α-MnS (Fm-3m) / DFT (r2SCAN) / shear modulus 48 GPa / Young's modulus 120 GPa